First-principles data

Q: What does DFT-PBE give for InNbO$_4$ (indium niobium oxide) in P2/c, No. 13 (remark: doubtful)?
A: The hole eff. mass (directional harmonic avg.) is 2.181 m0.